At the HSE06-D3(BJ)//r2SCAN+rVV10 level, the ligand transfer F* + SiHCl(CH3)2 → Cl* + SiHF(CH3)2, which hands Cl to a top Zn atom (originally bonded to 4 F and 1 O) on (10-10) surface of fluorinated wurtzite-type ZnO, 11.9 F atoms/nm² (in-plane supercell area: 1.34 nm2) (remark: not checked against measurements; the surface is metastable, as it has a lower form) shows an energy of the most strongly bound state found (relative to the separated reactants) of -1.62 eV and a reaction energy (from the most strongly bound state found to the separated products) of 0.67 eV. At the r2SCAN+rVV10 level, the ligand transfer F* + AlCl(CH3)2 → Cl* + AlF(CH3)2, which hands Cl to a top Hf atom (originally bonded to 6 F) on (100) facet of HfF$_4$ (in-plane supercell area: 1.52 nm2) (remark: not checked against measurements) shows an energy of the most strongly bound state found (relative to the separated reactants) of -2.04 eV and a reaction energy (from the most strongly bound state found to the separated products) of 2.06 eV.